DFT results

Task: estimate the DD-PBE0 on HSE06 geometries result for interstitial vanadium (V, which isn't a vacancy) in diamond-cubic Ge (space group Fd-3m) (at the measured lattice, charge +1, spin 2, about Td symmetry, nucleus: Ge with 4 Ge at 2.45 Å, 4.71 Å from the atom with the most spin, mean of 12 alike) (remark: a mean over unlike nuclei or directions; the isotropic part lacks core polarization).
Answer: a_iso(⁷³Ge) -2.02 MHz and b(⁷³Ge) (hyperfine tensor with A∥ = a + 2b) -0.01 MHz

Q: What does hybrid DFT (HSE06) give for a gold dopant on a germanium site in rutile germanium dioxide (space group P4_2/mnm, no. 136) (charge 0, spin 1/2, about C2h symmetry, nucleus: Ge with 6 O at 1.82 to 1.93 Å, 2.94 Å from the atom with the most spin, mean of 2 alike) (remark: the isotropic part lacks core polarization)?
A: The a_iso(⁷³Ge) is 6.47 MHz and the b(⁷³Ge) (hyperfine tensor with A∥ = a + 2b) is -0.15 MHz.